Calculations on the (110) surface of MgZr2Rh (space group P4mm) (4.6 Å film) with v2-sregTM yield an E_vac − E_F of 3.7 eV.

Calculations on a neutral Mn-on-Cr antisite in a sheet of MnCr2O8 (33-atom cell) with SCAN+rVV10 (remark: doubtful: the run may have ended in a false, metastable or unconverged electronic or spin state) yield an E_vac − E_F of 7.8 eV.

With DFT-PBEsol, we obtain for the (100) surface of LaAu2Ag2 (space group I4/mmm) (8.0 Å film) an E_vac − E_F of 3.7 eV.

Calculations on tetragonal RhNb4Ta3(110) surface (space group P4/mmm, tetragonal) (film thickness 9.2 Å) with DFT-r2SCAN yield an E_vac − E_F of 4.6 eV.

With WC, we obtain for hexagonal CuAg3(10-10) surface (space group P63/mmc, hexagonal) (film thickness 9.7 Å) an E_vac − E_F of 4.4 eV.

With DFT-PBEsol, we obtain for a (110) film of SrMgLaIn (about 14 Å thick) an E_vac − E_F of 3.2 eV.

Calculations on tetragonal GaAu2LaSi(100) surface (space group P4/nmm, tetragonal) (film thickness 8.7 Å) with BLYP yield an E_vac − E_F of 3.6 eV.

Calculations on trigonal Bi2Sn2Cu3Au(11-20) surface (space group P3m1, trigonal) (film thickness 6.4 Å) with DFT-r2SCAN yield an E_vac − E_F of 4.3 eV.

Calculations on a thin film exposing the (100) face of CuRuCaSi2 (t ≈ 8 Å, outermost Ca atoms replaced with Mg) with BLYP yield an E_vac − E_F of 3.9 eV.

With r2SCAN+SOC, we obtain for the (010) surface of Y2Hf2N3 (space group C2/m) (8.4 Å film) an E_vac − E_F of 3.0 eV.

With HSE12, we obtain for tetragonal Ru2LaGeSi(100) surface (space group I4mm, tetragonal) (film thickness 4.2 Å) an E_vac − E_F of 4.0 eV.

With DFT-PBEsol, we obtain for tetragonal Pt2Th(001) surface (space group I4/mmm, tetragonal) (film thickness 14.3 Å) an E_vac − E_F of 3.6 eV.

Calculations on tetragonal ZrHf2C3(110) surface (space group I4/mmm, tetragonal) (film thickness 6.9 Å) with DFT (LDA) yield an E_vac − E_F of 3.9 eV.

Calculations on hexagonal CoAuS2(11-20) surface (space group P63/mmc, hexagonal) (film thickness 8.3 Å) with DFT-PBEsol yield an E_vac − E_F of 5.4 eV.

Calculations on tetragonal Ni2CoW(100) surface (space group I4/mmm, tetragonal) (film thickness 5.2 Å) with r2SCAN-L yield an E_vac − E_F of 4.7 eV.

With DFT-r2SCAN, we obtain for the (11-20) surface of HfPdNiAl (space group P-6m2) (10.4 Å film) an E_vac − E_F of 4.4 eV.

With DFT-r2SCAN, we obtain for triclinic CuSrO4(001) surface (space group P-1, triclinic) (film thickness 12.2 Å) an E_vac − E_F of 5.1 eV.

Calculations on orthorhombic SnAg2Ca(100) surface (space group Pmmn, orthorhombic) (film thickness 12.2 Å) with DFT (LDA) yield an E_vac − E_F of 4.0 eV.

With DFT-HSE06, we obtain for monoclinic MoNbTaP3(010) surface (space group Cm, monoclinic) (film thickness 9.8 Å) an E_vac − E_F of 4.3 eV.

Calculations on the (110) surface of AuZn2Ga (space group P4/mmm) (12.3 Å film) with DFT-HSE06 yield an E_vac − E_F of 4.3 eV.

Calculations on a freestanding sheet of monoclinic MnRhSe4 (space group P2/m, monoclinic) (2L) with DFT-HSE06 (remark: doubtful: this k-mesh is coarse for a metal) yield an E_vac − E_F of 5.8 eV.

With DFT-PBEsol, we obtain for tetragonal MoZrO4(110) surface (space group I41/amd, tetragonal) (film thickness 3.5 Å) (remark: doubtful) an E_vac − E_F of 3.5 eV.

With PBEsol+SOC, we obtain for a thin film exposing the (001) face of MoV (~12 Å thick ({100} of the parent cubic lattice), outermost Mo replaced by Cr) (remark: doubtful) an E_vac − E_F of 3.8 eV.

With r2SCAN+D3(BJ)+SOC, we obtain for tetragonal AuRu2Y3(110) surface (space group P4/mmm, tetragonal) (film thickness 9.6 Å) an E_vac − E_F of 3.6 eV.